Simulation summary

| Formula | Case | Functional | Average volume per atom [Å3/atom] |
|---|---|---|---|
| L12 Pd3Au | ε_biax = +2% in the (110) plane | PBEsol | 15.5 |